First-principles data

Mg5MnPt6 (Immm), neutral Pt vacancy (next to 7 Mg, 1 Mn and 4 Pt), 24-atom cell, from the pure elements
functional: MACE-MPA-0 (machine-learned potential)
defect formation enthalpy ΔHf: 1.8 eV

orthorhombic SrPtO3 (Cmcm, No. 63), (110) surface plane, 6.1 Å thin film
functional: r²SCAN
E_vac − E_CBM: 4.2 eV

cubic NbCr (Pm-3m, No. 221), (110) surface plane, 10.8 Å thin film
functional: LDA
remark: doubtful: it includes the strain energy of another functional's geometry
surface energy: 3.1 J m⁻²

tetragonal Ta2MoSi2 (P4/mbm, No. 127), (100) surface plane, 13.1 Å thin film
functional: r²SCAN+SOC
near-Fermi-level density of states (DOS, window half-width ≈ 0.2 eV): 0.436 states/eV per atom

tetragonal Y2ScCu3 (P4/mmm, No. 123), (101) surface plane, 9.6 Å thin film
functional: SOGGA
electron work function: 3.5 eV

trigonal Hg3In2GaTe3I3 (P31m, No. 157)
functional: HSE06+D3(BJ)
calculated bandgap energy: 1.5 eV

IrCo2Ni2Al5 (P4mm)
functional: MS-B86bl
near-Fermi-level density of states (DOS, window half-width ≈ 0.2 eV): 0.313 states/eV per atom
spin polarisation near the Fermi level: 28.19 %
maximum atom-resolved spin moment: 0.740 Bohr magnetons

tetragonal Ti3Ru2Cu (P4/mmm, No. 123), neutral antisite Ti on the Ru sublattice, calculated in a cell of 24 atoms
functional: HSE06
near-Fermi-level density of states (DOS, window half-width ≈ 0.4 eV): 0.691 states/eV per atom

monoclinic Ga2Al3BAs6 (Pm, No. 6), substitutional Pb impurity at the Ga site (site 2 of 2), 1 in every 4 substituted
functional: optB86b-vdW
remark: doubtful: it includes the strain energy of another functional's geometry
substitution energy: 1.8 eV

SnClBr (Pnma), neutral Cl interstitial, 24-atom cell
functional: r²SCAN+rVV10
remark: doubtful
net spin magnetization integrated over the cell: 0.333 Bohr magnetons
maximum atom-resolved spin moment: 0.070 Bohr magnetons

triclinic Cd5Zn2Se3Te4 (P1, No. 1), neutral F interstitial, calculated in a cell of 28 atoms
functional: PBEsol
maximum displacement of a host atom from its unrelaxed position: 0.539 angstrom

blue gold (AuIn2), substitutional Be impurity at the In site, 1 in every 16 substituted
functional: PBEsol
remark: doubtful
near-Fermi-level density of states (DOS, window half-width ≈ 0.4 eV): 0.303 states/eV per atom

tetragonal Ba2In5Al2Ga (P-4m2, No. 115)
functional: TM
remark: doubtful: it includes the strain energy of another functional's geometry
mixing energy relative to Ba2In5Al3 and Ba2In5Ga3 in the P-4m2 structure: -0.812 meV/atom

triclinic Cd5ZnS2Te4 (P1, No. 1)
functional: DD-RSH-CAM
calculated widest gap in the density of states around EF: 1.634 eV
calculated HOMO-LUMO gap: 1.634 eV

monoclinic CaP4 (P21/c, No. 14)
functional: BLYP
remark: doubtful: it includes the strain energy of another functional's geometry
E_f: -0.6 eV atom⁻¹

trigonal HfPtTe4 (P-3m1, No. 164), neutral Te monovacancy (next to 3 Hf), relative to the pure elements, supercell of 24 atoms
functional: HSE06
remark: doubtful: it includes the strain energy of another functional's geometry
defect formation enthalpy ΔHf: 3.2 eV

monoclinic Mn2TiSe4 (Cm, No. 8)
functional: r²SCAN
mean atomic volume: 21 Å3/atom

monoclinic Ca2Al3Si4 (P21, No. 4), neutral antisite Al on the Ca sublattice (18-fold site), calculated in a cell of 36 atoms
functional: r²SCAN+D4
near-Fermi-level density of states (DOS, window half-width ≈ 0.4 eV): 0.322 states/eV per atom

Ca3Mg4La (P4/mmm)
functional: MACE-MPA-0 (machine-learned potential)
stiffness matrix element C44: 25.91 GPa
ν_VRH: 0.247

tetragonal VPt4Ni3 (I4/mmm, No. 139), neutral O interstitial, calculated in a cell of 32 atoms
functional: r²SCAN
remark: doubtful
maximum displacement of a host atom from its unrelaxed position: 0.307 angstrom

Y2Hf2N3 (C2/m), (001) surface, 5.5 Å film
functional: r²SCAN
surface energy: 1.9 J m⁻²

trigonal Ba2H3I (P-3m1, No. 164), (11-20) surface plane, 11.1 Å thin film
functional: r²SCAN
surface energy: 0.4 J m⁻²

rhombohedral Sc2InGaO6 (R-3, No. 148)
functional: PBEsol
Debye temperature ΘD from the average sound velocity: 525.5 K

monoclinic YSeO3F (P21/c, No. 14), substitutional H impurity at the O site (3-fold site), 1 in every 12 substituted
functional: PBEsol
remark: doubtful: the result may have an error that comes from the set-up or the analysis
maximum atom-resolved spin moment: 0.177 Bohr magnetons